DFT results

crystal & case & theory & remark & result \\
\hline
reaction Mo(CH2CHCH2)Cp(CO)2* + O* → Mo(CH2CHCH2)Cp(CO)* + CO2* on Mo(321) & - & rev-vdW-DF2 & this method puts whole depositions too far uphill & reaction energy (each species adsorbed separately) 0.51 eV \\
the reaction AlCl2I* → AlClI* + Cl* on Al-terminated θ-CuAl2(001) & - & rev-vdW-DF2 & this method puts whole depositions too far uphill & reaction energy (each species adsorbed separately) 0.09 eV \\
monolayer HfSe2 on a polar monolayer of CuInP2Se6 & √3×√3 on 1×1 cells, rotated by 30°, the polar layer strained to fit, the polar layer's dipole away from HfSe2, which lies on its side without the Cu & HSE06 on r2SCAN+rVV10 geometries & not checked against measurements & computed band gap 1.28 eV \\
gas-phase reaction ZrMe2 → ZrMe + Me & - & a collision-limit estimate on CCSD(T)//PBE0-D3(BJ) & not checked against measurements; a ground state's spin is unsure & log10 of an upper bound on the high-pressure rate constant in s⁻¹ (200 °C) -13.9; log10 of an upper bound on the high-pressure rate constant in s⁻¹ (300 °C) -8.5; log10 of an upper bound on the high-pressure rate constant in s⁻¹ (400 °C) -4.8 \\
(110) face of silicon capped with hydrogen atoms & reaction Si2H6(g) + H* → Si2H5* + H2(g) (exchange with a surface group; the molecule's Si atom gives one of its own H atoms to the leaving group, and takes the surface's) at a surface Si atom, lateral cell area of 1.25 nm² & ωB97M-V//r2SCAN+rVV10 & not checked against measurements & adsorption energy before reaction (negative if bound) -0.29 eV; reaction energy (from the separated reactants to the separated products) -0.20 eV; reaction energy (from the separated reactants to the adsorbed products, before desorption) -0.26 eV; desorption energy of the gaseous product 0.06 eV \\
cubic diamond (carbon) & Mg interstitial, neutral charge state & PBEsol & from a small supercell, whose images affect the defect strongly & distance from Mg to C (the nearest C) 1.72 Å; stretching force constant between Mg and C (the nearest C) 31.9 eV/Å²; distance from Mg to C (the 2nd nearest C) 1.74 Å; stretching force constant between Mg and C (the 2nd nearest C) 30.7 eV/Å²; distance from Mg to C (the 3rd nearest C) 1.81 Å; stretching force constant between Mg and C (the 3rd nearest C) 23.6 eV/Å² \\
bare cubic TaN(100), distorted & butylphosphonic acid adsorbed, slab cell with a surface area of 1.54 nm² & r2SCAN+rVV10 & a structure isn't fully relaxed; the adsorbed molecule has all but reacted; the ideal slab's distortion is peculiar to this cell & change in the cell's dipole moment on adsorption (positive if its positive end points outward) 0.50 e Å; change in work function on adsorption -0.63 eV; zero-point correction to the adsorption energy 0.07 eV; harmonic entropy of adsorption (250 °C, 1 bar) -240 J/(mol K) \\
fluorosilicate glass (SiOF) with 7 atomic percent fluorine (model composition Si$_{36}$F$_{8}$O$_{68}$) & reaction Si-F + HCl → Si-Cl + HF of one molecule with one Si-F bond, at one 1.58 Å bond picked as typical, with the attacked Si bonded to F at 1.58, O at 1.60, O at 1.60 and O at 1.63 Å, and the leaving F to 1 Si, in the product & r2SCAN+rVV10 & the glass is a bond-switching model & Bader charge of the attacked Si 3.20 e; Bader charge of the molecule's Cl -0.74 e \\
an isolated pair of neutral Kr and Sb atoms & lowest electronic state found, relative to the separate atoms & scalar-relativistic CCSD(T) & not checked against measurements & interaction energy (0.4 Å apart) 5186.1 eV; interaction energy (0.45 Å apart) 3663.6 eV; interaction energy (0.5 Å apart) 2674.5 eV; interaction energy (0.6 Å apart) 1539.5 eV; interaction energy (0.7 Å apart) 934.3 eV; interaction energy (0.8 Å apart) 570.4 eV \\
the gas-phase ion-pair formation e⁻ + ZnMe(SiH3) → ZnMe⁺ + SiH3⁻ + e⁻ & - & CCSD(T)//ωB97X-D3(BJ) & not checked against measurements & thermochemical threshold energy at 0 K 8.88 eV \\
IrCl adsorbed on Si-terminated IrSi(011) (axes b < a < c) & - & rev-vdW-DF2 & - & shortest bond from adsorbate Ir to surface Si 2.25 Å; shortest bond from adsorbate Ir to surface Ir 2.64 Å; Ir-Cl bond length within the adsorbate 2.28 Å \\
otherwise hydrogen-covered (000$\bar{1}$) face of 4H-SiC with bilayer steps & reaction CH3* + H* → CH2* + H2(g) (elimination from an adsorbed fragment; the group's H leaves with the other site's H, and its C atom bonds to that site) at an atom of a step's edge and a top atom bonded to it (Si-CH3 and C-H), lateral cell area of 2.62 nm² & HSE06-D3(BJ)//r2SCAN+rVV10 & not checked against measurements & reaction energy (to the separated products) 3.35 eV; reaction energy (to the adsorbed products, before desorption) 3.26 eV; desorption energy of the gaseous product 0.09 eV \\
a free-standing (100) film of 6 cation layers cut from antipolar orthorhombic (Pbca) HfO2 & indexed on a 10.0 × 5.2 × 5.0 Å cell, with 2 HCl taken up on each face per 26 Å² cell & HSE06 on r2SCAN+rVV10 geometries & this method missed its lab check; sensitive to the arrangement of H; the k-mesh can miss a band edge & ionisation energy (from the bulk band edge, mean of both faces) 9.66 eV \\
a-InGaZnO$_{4}$ model prepared by cooling at 3 K/ps & O atom (bonded to 1 Ga and 3 Zn; 3.16 Å from the defect) at an O vacancy holding one H (charge +1; as H on metal; the missing O was bonded to 2 Ga and 1 Zn; nearest metals Ga at 1.7 Å, Zn at 1.8 Å, Ga at 2.1 Å, Zn at 3.6 Å and In at 3.6 Å) & HSE06 on r2SCAN geometries & such values missed their lab check; a learned potential made the glass; includes a lasting rearrangement of the glass & quadrupole coupling C_Q of ¹⁷O -2.35 MHz \\
α-cristobalite SiO$_{2}$(101) surface with 4.9 single silanol groups per nm² & C atom (in C7H12HfN; bonded to 3 H and N; C-N 1.46 Å) of the adsorbed product of the step O-Hf(C5H5)(NMe2)2* + H2 → O-HfH(C5H5)(NMe2)* + HNMe2 (earlier: HfCp(NMe2)3 binds at O-H and loses NMe2 as HNMe2), surface coverage 0.61 nm⁻² & r2SCAN on r2SCAN+rVV10 geometries & the product may have lower forms & Bader charge of C (ground state) 0.28 e; Bader charge of C (with the core hole, counting its charge) -0.79 e; adsorbate's gain of Bader electrons with the core hole (which overstates the charge transfer) 0.11 \\
short-circuited W(110)/Hf$_{0.5}$Zr$_{0.5}$O$_{2}$(001)/W(110) capacitor with a monoclinic (P21/c) film & 8 cation planes thick, ordered alloy, clamped to the polar phase's lattice, twofold axis a along the polar phase's long axis, bcc W strained to fit the film, abrupt single-domain model, at the wider of its two interfaces & r2SCAN+rVV10 & not checked against measurements; the film reconstructed here & distance from the film's outermost cations to the electrode's first plane 2.75 Å; buckling of the electrode's first plane 0.31 Å; Bader charge of the nearer half of the electrode 1.48 e/nm²; mean Bader charge of the film's outermost O -1.27 e; greatest height of the film's O beyond its outermost cations 1.22 Å \\
Ru(0001) with a terrace O coverage of 1.0 nm⁻² & etch step *Ru + *O → RuO(g) (the Ru is an adatom, and takes O from the terrace), A = 1.01 nm² per surface cell & RPBE//r2SCAN+rVV10 & not checked against measurements; its electronic state is in doubt & activation barrier 0.31 eV; reverse barrier (from the adsorbed products) 0.11 eV \\
bare copper(111) & reaction HfCp(NMe2)3 → C11H22HfN3* + H* (by C-H scission; HfCp(NMe2)3 = (cyclopentadienyl)tris(dimethylamido)hafnium) at a full inhibitor layer of butylamine (bound by BuNH2 → C4H10N* + ½ H2; 6.1 per nm²), slab cell with a surface area of 1.48 nm² & rev-vdW-DF2//r2SCAN+rVV10 & not checked against measurements; a surface atom is drawn up, over an unknown barrier; from a constrained structure, not a true saddle & transition-state energy (relative to the separated reactants) 3.88 eV; activation barrier (from the adsorbed state) 4.31 eV; shift of the transition-state energy by the inhibitor (inhibited less uninhibited surface, each at its best site) 4.23 eV \\
adsorbate-free monoclinic WO$_{3}$(001) surface & ordered monolayer of the phosphonic acid C12H27O3P (R-PO(OH)2 → RPO3H* + H*, R = dodecyl, H* on a surface anion), 3.69 molecules/nm², 2 per cell & rev-vdW-DF2 & not checked against measurements; protons moved, so the layer isn't quite the equation's product & reaction energy per molecule (from the uncoated surface and the gas, negative if favourable) -2.80 eV; reaction energy per area (from the uncoated surface and the gas, negative if favourable) -10.3 eV/nm² \\
amorphous In-Zn oxide (In:Zn = 1:1) & In atom (bonded to 5 O; to 6 O without the defect; 2.24 Å from the defect) at an O vacancy (charge 0; the missing O was bonded to 4 In; nearest metals In at 1.9 Å, In at 2.1 Å, In at 2.2 Å, In at 2.4 Å and Zn at 3.5 Å) & HSE06 on r2SCAN geometries & such values missed their lab check, which had only other elements; a learned potential made the glass; it may ionize in a larger cell & quadrupole coupling C_Q of ¹¹⁵In -208 MHz \\
zinc-blende ZnS(110), with one H2S for each top Zn, a third of them split into SH and H & reaction S-H* + Hf(NMe2)4 → S-Hf(NMe2)3* + HNMe2 (first ligand exchange), 1.22 nm² cell & r2SCAN+rVV10 & not checked against measurements; the reference surface relaxed to a lower form & adsorption energy before reaction (negative if bound) -0.86 eV; reaction energy (from the separated reactants to the separated products) -1.32 eV; reaction energy (from the separated reactants to the separated products, at the best site found) -1.43 eV; reaction energy (from the separated reactants to the adsorbed products, before desorption) -1.98 eV; desorption energy of the gaseous product 0.66 eV \\
gas-phase bond fission of CBr$_{2}$I$_{2}$ yielding CBr$_{2}$I + I & - & CCSD(T)//ωB97X-D3(BJ) & not checked against measurements & bond dissociation energy at 0 K 1.62 eV \\
gaseous Hf(NCO)2 & name: bis(isocyanato)hafnium & B2GP-PLYP-D3(BJ)//ωB97X-D3(BJ) & not checked against measurements & vertical ionization energy 7.59 eV; adiabatic ionization energy 7.06 eV; vertical electron affinity 1.09 eV; adiabatic electron affinity 1.29 eV; anion vertical detachment energy 1.63 eV \\
binding of C$_{3}$H$_{2}$O$_{4}$²⁻ to [Ni(C$_{3}$H$_{2}$O$_{4}$)(H$_{2}$O)$_{4}$] in water to give [Ni(C$_{3}$H$_{2}$O$_{4}$)$_{2}$(H$_{2}$O)$_{2}$]²⁻ and 2 H$_{2}$O & ligand, in any protonation state: malonate & PBE0-D3(BJ)/SMD//B3LYP-D4 with 12 explicit outer waters & the same calculation in ωB97M-V/SMD missed its lab check; the method's mean absolute error on like measurements is 2.2 log units & log10 of the binding constant at 25 °C 3.5 \\
the gas-phase reaction Ru(CO)4(PF3) → Ru(CO)4 + PF3 & - & a collision-limit estimate on PBE0-D3(BJ) & not checked against measurements & log10 of an upper bound on the high-pressure rate constant in s⁻¹ (200 °C) 2.1; log10 of an upper bound on the high-pressure rate constant in s⁻¹ (300 °C) 5.0; log10 of an upper bound on the high-pressure rate constant in s⁻¹ (400 °C) 7.0 \\
β-Si3N4(0001) with 6.0 Cl and 6.0 NH per nm² & reaction Cl* + SiMe3(NMe2) → NMe2* + SiMe3Cl (SiMe3(NMe2) = (dimethylamino)trimethylsilane), 1.50 nm² cell & HSE06-D3(BJ)//r2SCAN+rVV10 & r2SCAN+rVV10 missed its lab check on barriers; the saddle covers only part of the step & activation barrier (from the adsorbed state) 3.83 eV; transition-state energy (relative to the separated reactants) 3.34 eV \\
1L-NbOCl$_{2}$ in the NbOI$_{2}$-type phase & at -2% strain along the halogen-bridged axis with the other axis held, relaxed from a polar start & HSE06 on r2SCAN+rVV10 geometries & not checked against measurements & valence band maximum relative to the vacuum above (at S) -6.728 eV; conduction band minimum relative to the vacuum above (at Y) -4.892 eV \\
adlayer of Cp on Ni/Si-terminated NiSi(111) & lateral cell area: 1.54 nm² & rev-vdW-DF2 & the surface itself rearranges; lies above a mixture of thinner and denser layers in rev-vdW-DF2 & work function (3.2 per nm²) 3.91 eV; mean Bader charge per adsorbate (3.2 per nm²) -1.34 e \\
V adatom on free-standing single-layer hexagonal BN with a four-atom vacancy (one N plus its three nearest neighbours) and 6 O-substituted rim atoms & - & HSE06+rVV10 on r2SCAN+rVV10 geometries & the same calculation in r2SCAN+rVV10 missed its lab check & binding energy (at its deepest site, against the free atom, positive if bound) 0.62 eV; energy relative to the free atom (at the transition state for passing through) -0.58 eV; energy relative to an adatom on the pristine sheet (at its deepest site) -0.07 eV; energy relative to an adatom on the pristine sheet (at the transition state for passing through) -0.03 eV \\
O_i point defect near the interface of a-HfO$_{2}$ on a-In$_{3}$GaZn$_{2}$O$_{8}$ & 5.8 Å into the amorphous In3GaZn2O8 from interface 2, bonded to 1 O at charge +2, bonded to 1 Ga + 2 In + 1 Zn at charge -2 & HSE06 & one site in one model; a metastable level; the glass itself may hold the carrier; includes a wider rearrangement of the stack; the defect moves or rebonds away from this site; not converged with the cell's size; this method missed its lab check; includes rebonding & mass-weighted displacement ΔQ between the charge states (+2/+1) 29.3 amu^½ Å \\
gaseous Ru(chd)(CO)2 & name: dicarbonyl(1,3-cyclohexadiene)ruthenium & ωB97M-V//ωB97X-D3(BJ) & - & change in the cation's energy on relaxing from the neutral's geometry -1.14 eV; change in the anion's energy on relaxing from the neutral's geometry -0.21 eV \\
the gas-phase ion-pair formation e⁻ + MnH(CO)5 → Mn(CO)5⁺ + H⁻ + e⁻ & - & PBE0-D3(BJ)//ωB97X-D3(BJ) & not checked against measurements & thermochemical threshold energy at 0 K 9.66 eV \\